Computed values

(010) surface of β (C2/m) Ga2O3, with water at a chemical potential of -1.5 eV from a free molecule's energy at 0 K, lowest termination found by r²SCAN+rVV10 (remark: this method missed its lab check) -> surface energy 1.52 J/m²